DFT results

When a C–Hf defect pair (C_O–Hf_Zr) in monoclinic zirconia (charge -1, spin 1/2, on the O site with 4 Zr at a mean 2.21 Å, about C1 symmetry, nucleus: Zr with 6 O at 2.05 to 2.31 Å and 1 C at 2.27 Å, 2.27 Å from the atom with the most spin) is calculated with HSE (remark: this charge is never the stable one; the isotropic part is numerically unsure by about 3 MHz; the isotropic part lacks core polarization), the isotropic ⁹¹Zr hyperfine coupling a is -88.9 MHz.